Ba4WMn3O12 [Im-3m, no. 229] by PBE+U => formation energy -2.6 eV per atom
AuAg4 [Ccce, no. 68] by LAK (remark: doubtful: it includes the strain energy of another functional's geometry) => formation energy 0.2 eV per atom
cristobalite-type AlPO4 [I-4, no. 82] by GGA-PBE => formation energy -2.7 eV per atom; vs measured: AlPO4 (hexagonal, P3121): formation enthalpy = -1734 kJ/mol (298.15 K)
RuCo5O8 [Cm, no. 8] by PBE+U => formation energy -1.4 eV per atom